- Pd2NiSn [Fm-3m], on the lattice of Pd2AgSn: r2SCAN mean distance to the nearest neighbour 2.793 Å, mean distance from the Ni site to its 8 nearest neighbours 2.793 Å